DFT results

At the BLYP level, ScInCu$_{2}$O$_{4}$ (P2/m) (remark: doubtful: it includes the strain energy of another functional's geometry) shows a heat of formation of -1.86 eV per atom.
According to r²SCAN, Pb$_{2}$SiC (P3m1) has a heat of formation of 0.64 eV per atom.
At the PET-OMat-S (machine-learned potential) level, CuLaC$_{2}$ (Cmcm) shows a heat of formation of 0.00 eV per atom.
According to WC, CdLiSb (P6$_{3}$mc) has a heat of formation of -0.35 eV per atom.
According to r²SCAN, NiAs-type IrSb has a heat of formation of -0.25 eV per atom.
At the r2SCAN+SOC level, HfYN$_{2}$ (R$\bar{3}$m) shows a heat of formation of -1.98 eV per atom.
According to vdW-DF2, Ni6Ga4AlIn (I4/mmm) (remark: doubtful: it includes the strain energy of another functional's geometry) has a heat of formation of -0.01 eV per atom.
At the PBEsol level, Bi$_{2}$PbK$_{2}$ (Ibam) shows a heat of formation of -0.16 eV per atom.
At the PBEsol level, Hf2Pd2LiAg (Amm2) shows a heat of formation of -0.43 eV per atom.
According to r²SCAN, VAgGa2 (P4/mmm) has a heat of formation of -0.08 eV per atom.
According to HSE06, Pd$_{3}$Nb$_{3}$Ti$_{3}$Zr$_{2}$Hf (Cmm2) has a heat of formation of -0.35 eV per atom.
According to LDA, SrAuP (P-6m2) has a heat of formation of -0.98 eV per atom.